zinc-blende GaP, complex of cadmium on the gallium site and zinc on the gallium site, lowest formation energy configuration for each q; HSE06 (remark: a charge isn't stable at this strain; not checked against measurements); ΔE$_f$ at +2% biaxial strain in the (001) plane, lowest-energy defect orientation, q = 0 -243 meV